pristine Cu(111) after an uptake of 6.1 S atoms nm⁻², recoil ejection of S from the surface, kick along the outward normal to the S atom, which has 3 S-Cu bonds to the surface and is outermost, 0.66 nm² cell at 0 K / DFT-r2SCAN / mean length of its S-Cu bonds to the surface (before the kick): 2.20 Å / Bader charge of the kicked S (before the kick): -0.52 e / mean Bader charge of the Cu bonded to it (before the kick): 0.17 e